Computed values

[r²SCAN+SOC] VTa₃NbC₅ (No. 160): density of states within about 0.4 eV of the Fermi level = 0.374 states/eV per atom
[PBEsol] ScV2B6 (P6/mmm), neutral Sc-on-V antisite, 27-atom cell: density of states within about 0.4 eV of the Fermi level = 0.236 states/eV per atom
[HSE06] BaSr₂Ca₃ (No. 123), point defect Nᵢ⁰, 24-atom cell: density of states within about 0.4 eV of the Fermi level = 1.061 states/eV per atom
[HSE06] IrRh₆Pd (No. 123), point defect Cu(Pd), 1 in 4: density of states within about 0.4 eV of the Fermi level = 0.859 states/eV per atom
[PBEsol] Mn2FeAs (F-43m): density of states within about 0.4 eV of the Fermi level = 0.755 states/eV per atom, spin polarisation near the Fermi level = 75.50 %, largest spin moment on one atom = 2.616 μB
[HSE06] Ga₂NAs (No. 26), point defect Va(Ga)⁰ (site 2 of 2), 32-atom cell: density of states within about 0.4 eV of the Fermi level = 0.151 states/eV per atom
[PBEsol] La₂AuGe (No. 123), point defect Pt(Au), 1 in 8: density of states within about 0.4 eV of the Fermi level = 0.804 states/eV per atom
[HSEsol] Ca₂Cu₄AlGe₃ (No. 21), point defect Mn(Cu) (site 3 of 3), 1 in 12: density of states within about 0.4 eV of the Fermi level = 0.322 states/eV per atom, spin polarisation near the Fermi level = 0.16 %, largest spin moment on one atom = 3.994 μB